- trigonal Al₂PAs (P3m1, No. 156), neutral As-on-Al antisite defect (next to 1 As and 3 P), 32-atom supercell: r2SCAN0 calculated largest energy gap near the Fermi level 1.511 eV, calculated gap between the highest occupied and lowest unoccupied levels 1.511 eV